Simulation summary

formula  space group  system  method  A_iso(¹³C) [MHz]  ¹³C anisotropic hyperfine parameter b (A∥ = a + 2b) [MHz]  Voronoi spin population of the atom [electrons]
4H-SiC  P63mc  Ga on Si's site next to Sc on Si's site, 4H polytype, charge -1, spin 1/2, on the hexagonal site of Si and the quasi-cubic site of Si, about Cs symmetry, nucleus: C with 3 Si at 1.82 to 1.85 Å and 1 Sc at 2.10 Å, 3.59 Å from the atom with the most spin, mean of 2 alike  PBEsol on HSE06 geometries  2.06  4.13  0.040
diamond (carbon)  -  substitutional B complexed with substitutional Si (B_C–Si_C), charge 0, spin 1/2, about C3v symmetry, nucleus: C with 4 C at 1.53 to 1.54 Å, 3.71 Å from the atom with the most spin, mean of 3 alike  PBEsol on HSE06 geometries  6.93  1.84  0.013